Simulation summary

amorphous indium gallium zinc oxide with an atomic ratio of In:Ga:Zn = 2:3:1, O atom (bonded to 3 Ga and 1 Zn at 1.91 to 2.11 Å), defect-free, quenched sample 1 / LAK on r2SCAN geometries (remark: such values missed their lab check; a learned potential made the glass) / ¹⁷O quadrupole coupling constant (C_Q): 2.37 MHz
amorphous InGaZnO4 of low density (5.53 g/cm³), O atom (bonded to 3 In; 3.75 Å from the defect) at an O vacancy (charge +2; the missing O was bonded to 2 In and 1 Zn; nearest metals Zn at 2.8 Å, In at 2.9 Å, Zn at 3.2 Å, In at 3.3 Å and Ga at 3.6 Å) / HSE06 on r2SCAN geometries (remark: such values missed their lab check; a learned potential made the glass) / ¹⁷O quadrupole coupling constant (C_Q): 4.98 MHz